DFT results

Ag on the Mg site (next to 3 Mg, 1 Pd and 3 Rh) in Mg6Rh2Pd (P-3m1) (1 in 24) was studied in r2SCAN+D3(BJ), where its energy of substitution equals 0.53 eV. K2Al2Se3S (P1) was studied in HSE06, where its median optical excitation energy equals 7.705 eV and its energy relative to the composition-weighted average of KAlS2 and KAlSe2 in their C2/c forms equals 1.308 meV atom⁻¹. Ca2RuH6 (Fm-3m) was studied in GLLB-SC, where its computed band gap equals 4.65 eV. Cu substituting for Ir in IrPtSn4 (P4/mmm) (1 in 4) was studied in LDA (remark: doubtful), where its density of electronic states g(E) within roughly 0.4 eV on either side of the Fermi level equals 0.338 states/eV per atom. Cd on the Al site (next to 8 Al, 2 Cu and 2 Ti) in TiAgCuAl9 (P4mm) (1 in 36) was studied in HSE12s, where its density of electronic states g(E) within roughly 0.4 eV on either side of the Fermi level equals 0.321 states/eV per atom. Ga on the Mg site in KMgTlSiTe4 (I222) (1 in 4) was studied in PBEsol, where its computed largest energy gap near the Fermi level equals 0.996 eV and its computed highest occupied to lowest unoccupied eigenvalue gap equals 0.000 eV. the CoAs2O6 (11-20) surface (P-31m) (7.2 Å film) was studied in PBEsol+SOC (remark: not the ground state), where its maximum atom-resolved spin moment equals 2.590 Bohr magnetons and its largest absolute orbital contribution to an atom's magnetic moment equals 0.264 Bohr magnetons. Br substituting for S (site 1 of 7) in Hf2Zr2S7Se (P3m1) (1 in 28) was studied in LDA (remark: doubtful), where its net μ_spin per cell equals 0.002 Bohr magnetons and its maximum atom-resolved spin moment equals 0.001 Bohr magnetons. Within r2SCAN+rVV10, Co substituting for Ni in Mg2NiO4 (Imma) (1 in 8) is found to have a net μ_spin per cell of 3 Bohr magnetons and a maximum atom-resolved spin moment of 2.231 Bohr magnetons. HgZn4Te5 (I-4m2) was studied in r2SCAN, where its computed minimum direct band gap equals 1.136 eV. Within r2SCAN+SOC, Se on the Te site (4-fold site) in Zr4BTe4 (C2/m) (1 in 12) is found to have a density of electronic states g(E) within roughly 0.4 eV on either side of the Fermi level of 0.338 states/eV per atom. Within SG4, Zn on the Tl site in Na2TlInS4 (P2/m) (1 in 4) is found to have an energy of substitution of 0.15 eV. Within PBEsol, the K2CdSnS4 (100) surface (C2) (10.6 Å film) is found to have an E_vac − E_VBM of 5.75 eV. Within SevenNet-l3i5 (machine-learned potential), the (11-20) surface of MgYNi2Ga2 (P-3m1) (4.2 Å film) is found to have a surface formation energy of 0.92 J/m^2. Within r2SCAN, neutral antisite Mg on the Sc sublattice in MgScAu2 (P6_3/mmc) (32-atom cell) is found to have a density of electronic states g(E) within roughly 0.4 eV on either side of the Fermi level of 0.519 states/eV per atom. Within rVV10, SrGe2P2 (R-3m) is found to have an elastic stiffness c44 of 40.11 GPa and a Poisson's ratio (Voigt–Reuss–Hill average) of 0.201.